* orthorhombic Ta3N5, Sr-on-Ta substitution (SrTa), at the 4c position, 6 × N at ⟨d⟩ = 2.08 Å: r2SCAN number of unpaired spins in charge state +1 0.0, number of unpaired spins in charge state 0 1, number of unpaired spins in charge state -1 0.0, number of unpaired spins in charge state -3 0.0
* cubic Y2O3, pair made of a Si-on-Y substitution and an Al-on-Y substitution (SiY–AlY), net charge -1, on 6-fold Y (Y–O distance 2.28 Å) and 6-fold Y (Y–O distances 2.25 to 2.33 Å) sites: r2SCAN net Bader charge of one yttrium atom located 3.2 Å from the centre of the defect 2.20 e, net Bader charge of one oxygen atom located 3.4 Å from the centre of the defect -1.43 e, Bader charge of one O atom 3.6 Å from the defect center (lower value of the 2 types at that distance) -1.58 e, Bader charge of one O atom 3.6 Å from the defect center (higher value of the 2 types at that distance) -1.42 e, net Bader charge of one oxygen atom located 3.7 Å from the centre of the defect -1.56 e, net Bader charge of one oxygen atom located 4.6 Å from the centre of the defect -1.42 e
* reaction HfH(NH2)CpCl2* → HfH(NH2)CpCl* + Cl* on Hf/N-terminated HfN(100): harmonic transition-state theory on RPBE//rev-vdW-DF2 log10 kf(200 °C) in s⁻¹ 9.2, log10 kf(300 °C) in s⁻¹ 9.7, log10 kf(400 °C) in s⁻¹ 10.1, common logarithm of the rate constant of the back reaction in s⁻¹ per site, at 300 °C and unit coverages 6.4
* a single W adatom on α-cristobalite SiO2(101) with 4.9 Si-H per nm², unreacted with the surface: rev-vdW-DF2 (remark: the same calculation in r2SCAN+rVV10 missed its lab check; rests on an intact structure that is metastable against reacting with the surface) adatom adsorption energy vs. free atom, sign chosen so that positive means bound 0.40 eV
* RuCl2(CO)3(a) → RuCl(CO)3(a) + Cl(a) on the Ru(0001) surface with a preadsorbed silicon density of 11.8 atoms/nm², A = 1.02 nm²: optB88-vdW//rev-vdW-DF2 (remark: the same calculation in rev-vdW-DF2 missed its lab check on clean surfaces' barriers; the layer has a lower arrangement that the search missed; an earlier saddle may be higher) transition-state energy referenced to the vapour-phase reactant -3.30 eV, coverage-induced shift of the transition-state energy from its clean-surface value, both relative to the gas phase 1.41 eV
* NbN [P-6m2], Sb on N's site, rich limits set by the pure elements or spontaneous vacancies, ignoring other compounds: optB86b-vdW on r²SCAN geometries (remark: not checked against measurements) heat of solution of bulk antimony at the Nb-rich limit 7.41 eV, heat of solution of bulk antimony at the N-rich limit 10.08 eV
* amorphous In-Ga-Zn-O (In:Ga:Zn = 2:3:1), O atom (bonded to 1 In and 3 Ga at 1.88 to 2.30 Å), sample 5, generated by quenching, no defect introduced: r2SCAN (remark: such values missed their lab check; a learned potential made the glass) ¹⁷O NMR quadrupolar coupling parameter C_Q -2.15 MHz, quadrupole asymmetry parameter η 0.35
* cubic SiC [F-43m], substitutional Mg on the Si site at the Si-core 30° Shockley partial, Burgers vector 1/6⟨112⟩, line along ⟨110⟩, glide plane (111), core structure: glide set, with its core atoms paired along the line, one defect per 12.3 Å of line: r2SCAN (remark: this method missed its lab check in Si) binding energy to the dislocation (positive = attractive) at a Fermi level 0.49 eV above the VBM 2.67 eV, binding energy to the dislocation (positive = attractive) at a Fermi level 1.72 eV above the VBM 0.94 eV
* Si, pair made of Se on a lattice site and B on a lattice site (SeSi–BSi), total magnetic moment 0 μB for q = +1 and 1 μB for q = 0: HSE06 (remark: from an extrapolated curve; such barriers missed their lab check, and real ones can be far lower) Eb,n (classical, CC diagram, q = +1 before capture) 0.77 eV
* B on Si's site with added H near the SiO2/Si(001) interface, model 3, 7.7 Å deep in Si, measured from interface 1: r2SCAN (remark: one site in one model; shallow levels aren't counted) single stable charge state over the full range of EF in the Si gap 0.00 e
* monoclinic HfO2 [P21/c], F on O's site next to Sc on Hf's site, charge +1, spin 1/2, on the O site with 3 Hf at a mean 2.08 Å, about C1 symmetry, nucleus: Sc with 6 O at 2.09 to 2.21 Å and 1 F at 2.19 Å, part of the defect, 2.16 Å from the atom with the most spin: HSE06 (remark: not checked against measurements) nuclear quadrupole coupling constant of ⁴⁵Sc -16.6 MHz, η 0.52
* single Ge impurity atom in glassy SiOₓ with x = 1.5, mean over the most stable site of each cell: r²SCAN+rVV10 on r²SCAN geometries (remark: not checked against measurements; the glass is a bond-switching model; charge or spin leaves the guest in some cells) charge-state transition level (1+/0) referenced to the VBM 0.39 eV
* amorphous GaZnO_x (Ga/Zn = 1/5), Ga atom (with a share of the trapped electrons; neighbours O at 1.91, 1.98 and 1.99 Å; nearest metal Zn at 2.44 Å; 1.62 Å from the defect) at an O vacancy holding one H (charge -1; as H on metal; the missing O was bonded to 1 Ga and 3 Zn; nearest metals Ga at 1.6 Å, Zn at 1.8 Å, Zn at 2.1 Å, Zn at 2.7 Å and Ga at 3.2 Å): LAK on r²SCAN geometries (remark: such values missed their lab check; a learned potential made the glass; metals trap two of the electrons, and in HSE06 such forms are almost never as stable as charge +1) ⁷¹Ga QCC (C_Q) -29.0 MHz, quadrupole asymmetry parameter η 0.67
* tetragonal MoSi2 [I4/mmm], manganese impurity atoms dissolved, rich limits from the elemental reference phases or the onset of spontaneous vacancy formation, neglecting secondary compound phases: r2SCAN (remark: not checked against measurements; may not be converged with the cell's size; this route is in doubt) activation energy for interstitial diffusion at equilibrium under Mo-rich conditions, referenced to the most stable site 6.09 eV, activation energy for interstitial diffusion at equilibrium under Si-rich conditions, referenced to the most stable site 6.77 eV
* overlayer of Al2O3 on (001)-oriented GaAs terminated by gallium atoms, O atom (bonded to 1 Al at 1.76 Å, 1 Ga at 1.85 Å and 1 Mg at 1.99 Å; bonded to the added Mg; 0.5 Å into the amorphous Al2O3 from the interface) at a Ga dangling bond (backed by two As and one O) with Mg in place of the Ga (charge 0; at the interface) in a stack: r²SCAN ΔSCF on HSE06 geometries (remark: atoms' shifts narrowly missed their lab check; one small model of the interface; includes a wider rearrangement of the stack; atoms move off their sites; the defect has rebonded away from its first site) O 1s CLS vs. mean BE inside defect-free a-Al2O3 -1.74 eV
* H interstitial near Si3N4 on both polar faces of Al0.25Ga0.75N, 2.0 Å into the amorphous Si3N4 from interface 2, the N face, (000-1), of Al0.25Ga0.75N against Si3N4, bonded to 1 N at charge +1, bonded to 1 N at charge -1: HISS (remark: one site in one model; shallow levels aren't counted; includes a wider rearrangement of the stack; the defect moves or rebonds away from this site; the H stays a proton, with its electrons on the stack's own atoms) energetically favoured charge state with EF at the top of the Al0.25Ga0.75N valence band 1 e, most stable defect charge when the Fermi energy is at the bottom of the Al0.25Ga0.75N conduction band -1 e